{"formula": "GaAl4P5", "sg": "Imm2, #44", "case": "silicon on the gallium site, in the growth that favours it most", "xc": "r2SCAN with HSE06 band edges", "E_form at the VBM (q = +1) [eV]": -1.24, "E_form at the VBM (q = 0) [eV]": 0.98, "E_form at the VBM (q = -1) [eV]": 3.80}
{"formula": "NaNO", "sg": "P2_1/c, #14", "case": "carbon on the oxygen site, site 4e at 0.27 0.55 0.18, in equilibrium with the phases into which the crystal would decompose", "xc": "r2SCAN with HSE06 band edges", "E_form at the VBM (q = +2) [eV]": 5.97, "E_form at the VBM (q = +1) [eV]": 6.27, "E_form at the VBM (q = 0) [eV]": 7.61, "E_form at the VBM (q = -1) [eV]": 11.38, "E_form at the VBM (q = -2) [eV]": 16.51}
{"formula": "RuGa3", "sg": "P4_2/mnm, #136", "case": "ruthenium vacancy, in the growth that favours it most", "xc": "r2SCAN with HSE06 band edges", "remark": "further charges may be stable", "E_form at the VBM (q = +2) [eV]": 1.96, "E_form at the VBM (q = +1) [eV]": 1.89, "E_form at the VBM (q = 0) [eV]": 1.88, "E_form at the VBM (q = -2) [eV]": 2.71}
{"formula": "MgBeSn2As4", "sg": "I-4, #82", "case": "antimony on the tin site, site 2b at 0 0 0.5, in the growth that favours it most", "xc": "r2SCAN+rVV10 with HSE06 band edges", "E_form at the VBM (q = +1) [eV]": 0.07, "E_form at the VBM (q = 0) [eV]": 1.18, "E_form at the VBM (q = -1) [eV]": 2.87}
{"formula": "AlN", "case": "titanium on the aluminum site, in the growth that favours it most", "xc": "r2SCAN with HSE06 band edges", "E_form at the VBM (q = +1) [eV]": -1.64, "E_form at the VBM (q = 0) [eV]": 2.26, "E_form at the VBM (q = -1) [eV]": 7.29, "E_form at the VBM (q = -2) [eV]": 13.48}
{"formula": "Ca2GeO4", "sg": "Pnma, #62", "case": "oxygen vacancy, site 8d at 0.16 0.54 0.28, in the growth that favours it most", "xc": "r2SCAN with HSE06 band edges", "remark": "further charges may be stable", "E_form at the VBM (q = +2) [eV]": -4.14, "E_form at the VBM (q = +1) [eV]": -1.46, "E_form at the VBM (q = 0) [eV]": 0.99}
{"formula": "BaGaSnH", "sg": "P3m1, #156", "case": "tin vacancy, in equilibrium with the phases into which the crystal would decompose", "xc": "r2SCAN with HSE06 band edges", "E_form at the VBM (q = -2) [eV]": 3.00}
{"formula": "Ca5Sn2As6", "sg": "Pbam, #55", "case": "cobalt on the tin site, in the growth that favours it most", "xc": "r2SCAN+rVV10 with HSE06 band edges", "E_form at the VBM (q = +2) [eV]": 1.28, "E_form at the VBM (q = +1) [eV]": 1.02, "E_form at the VBM (q = 0) [eV]": 0.87, "E_form at the VBM (q = -1) [eV]": 1.07, "E_form at the VBM (q = -2) [eV]": 1.51, "E_form at the VBM (q = -3) [eV]": 2.74}